Computed values

substitutional Mg on the In site near the amorphous Al2O3/bixbyite In2O3(001) interface, in bixbyite In2O3, 3.8 Å from interface 1
functional: HISS
remark: one site in one model; shallow levels aren't counted
stable charge with the Fermi level at the VBM of bixbyite In2O3: 1 e
stable charge with the Fermi level at the CBM of bixbyite In2O3: -1 e